First-principles data

GGA-PBEsol predicts that MnFe4Pt4Ni in P4mm has a theoretical band-gap energy of 0.00 eV. optB86b-vdW gives thorium iron silicide (ThFe<sub>2</sub>Si<sub>2</sub>) in I4/mmm (-3.6% [100] uniaxial strain) a theoretical band-gap energy of 0.00 eV.